InGaAl2O6 (R3), R3 order with 75% unlike pairs / BLYP+D3 (remark: doubtful: it includes the strain energy of another functional's geometry) / energy relative to the R3 order with 25% unlike pairs: 17.29 meV/atom